Computed values

[HSEsol] cubic Tl2PtCl6 [Fm-3m], substitutional iron impurity at the platinum site, 1 of 4 replaced: computed maximum bandgap in the neighbourhood of the Fermi energy = 2.172 eV, computed highest occupied to lowest unoccupied eigenvalue gap = 0.000 eV, total magnetization of the cell = 4 Bohr magnetons, maximum site-projected spin moment = 3.804 Bohr magnetons
[DD-r2SCANH] monoclinic YScO4 [Cm]: computed maximum bandgap in the neighbourhood of the Fermi energy = 6.484 eV, computed highest occupied to lowest unoccupied eigenvalue gap = 6.484 eV
[BEEF-vdW] tetragonal Sc2TiPt9 [P4/mmm], neutral platinum monovacancy (site 2 of 4), 24-atom host supercell: mean density of states in a window of roughly ±0.4 eV centred on EF = 0.511 states/eV per atom
[vdW-DF2] monoclinic Cu4ZnAl [C2/m], substitutional gallium impurity at the zinc site, 1 of 6 replaced (remark: doubtful: it includes the strain energy of another functional's geometry): substitution energy E_sub = 0.23 eV
[GGA-PBEsol] monoclinic Pb4SnSTe4 [Cm], (010) surface plane, d_slab = 9.1 Å: specific surface energy = 0.31 J/m²
[r²SCAN] monoclinic ordered Cd0.5Zn0.5O [Cm]: unit-cell parameter a = 22.77 angstrom, lattice constant b = 3.381 angstrom, c = 5.974 angstrom
[rev-vdW-DF2] trigonal HfPtS2Se2 [P-3m1]: computed maximum bandgap in the neighbourhood of the Fermi energy = 0.272 eV, computed highest occupied to lowest unoccupied eigenvalue gap = 0.272 eV
[HSE] rhombohedral IrRhCoNi [R3m], (11-20) surface plane, d_slab = 3.9 Å: magnetic moment = 1.07 μB per atom
[PET-MAD-S 1.6 (machine-learned potential)] orthorhombic In3GaAs2Sb2 [Pmm2], substitutional tin impurity at the antimony site, 1 of 8 replaced: substitution energy E_sub = 0.88 eV
[PBEsol+SOC] cubic CaAu7 [Fm-3m], neutral gold monovacancy (next to 10 Au and 2 Ca), supercell of 32 atoms, under gold-rich conditions (remark: doubtful: it includes the strain energy of another functional's geometry): formation energy = 0.70 eV
[HSE] rhombohedral Ga3Al4P7 [R3], neutral phosphorus monovacancy (next to 2 Al and 2 Ga), 28-atom host supercell: computed maximum bandgap in the neighbourhood of the Fermi energy = 1.155 eV, computed highest occupied to lowest unoccupied eigenvalue gap = 0.482 eV, total magnetization of the cell = 1 Bohr magnetons, maximum site-projected spin moment = 0.140 Bohr magnetons
[r²SCAN] cubic NbVF6 [Fm-3m], substitutional molybdenum impurity at the niobium site, 1 of 4 replaced (remark: not the ground state): mean density of states in a window of roughly ±0.4 eV centred on EF = 0.432 states/eV per atom, electron spin polarization in an energy window around EF = 99.99 %, total magnetization of the cell = 17 Bohr magnetons, maximum site-projected spin moment = 2.149 Bohr magnetons
[r2SCAN+D3(BJ)+SOC] monoclinic Rh7In3 [C2/m] (remark: doubtful: it includes the strain energy of another functional's geometry): formation enthalpy = -0.23 eV per atom
[r²SCAN] orthorhombic Rb2PdO2 [Cmc21], (010) surface plane, d_slab = 16.8 Å: valence band maximum below the vacuum level = 1.79 eV
[r²SCAN] rhombohedral Pd3Tl2Se2 [R-3m], substitutional phosphorus impurity at the selenium site, 1 of 8 replaced: mean density of states in a window of roughly ±0.4 eV centred on EF = 0.471 states/eV per atom
[PBEsol+DMFT] Pd5Ag2 [C2/c]: largest paramagnetic-state d-shell local moment at long times = 0.104 Bohr magnetons, largest instantaneous d-electron local moment = 0.664 Bohr magnetons, quasiparticle mass enhancement 1/Z = 1.195
[r²SCAN] CsVS2O8 [P-3], neutral Li interstitial, 36-atom cell: maximum displacement of a host atom from its unrelaxed position = 0.059 angstrom
[r2SCAN+rVV10] orthorhombic Mo2VReTe8 [Pmm2], substitutional bromine impurity at the tellurium site (next to 2 Mo and 1 Re), x_Br = 12.5%: unit-cell parameter a = 3.488 angstrom, lattice constant b = 14.12 angstrom, c = 6.178 angstrom, average distance from the impurity site to the 3 nearest atoms = 2.643 angstrom, atomic volume change ΔΩ/Ω0 = -1.083 %
[r²SCAN] rhombohedral Sr2Pt6BSb [R-3m], substitutional gallium impurity at the boron site, 1 of 4 replaced (remark: doubtful): substitution energy E_sub = 1.01 eV
[HSE] trigonal Hf5TiC2N4 [P-3m1], neutral hafnium monovacancy (site 3 of 3), supercell size: 36 atoms, reference: pure elements (remark: doubtful: it includes the strain energy of another functional's geometry): formation energy = 1.88 eV
[r²SCAN] tetragonal MnAlSi [P4/nmm], (001) surface plane, d_slab = 5.7 Å (remark: doubtful): work function φ = 4.44 eV
[MACE-MPA-0 (machine-learned potential)] rhombohedral Au4InGa2 [R-3m], (10-11) surface plane, d_slab = 3.6 Å: specific surface energy = 0.43 J/m²
[OFR2] Cr2GaC MAX phase: mean density of states in a window of roughly ±0.4 eV centred on EF = 0.890 states/eV per atom
[HSE] zinc-blende GaP [F-43m], Cl substituting for P, 1 in 16 (remark: doubtful: it includes the strain energy of another functional's geometry): substitution energy E_sub = 2.78 eV